compound; symmetry; system; method; computed smallest direct gap [eV]
rhombohedral SrCN2; #166; on the lattice of CaCN2; DFT-r2SCAN; 4.538